Computed values

Calculations on orthorhombic BaPdO2 (Cmcm) (absolute temperature 300 K) with r2SCAN yield a cubic forces at classical thermal displacements percent of harmonic of 17, a four phonon percent of heat carrying phonons scattering of 6 and a tunnelling percent of conductivity of 2. Calculations on monoclinic FeAs3O9 (Cc) (absolute temperature 600 K) with r2SCAN+U yield a cubic forces at classical thermal displacements percent of harmonic of 22, a four phonon percent of heat carrying phonons scattering of 40 and a tunnelling percent of conductivity of 52.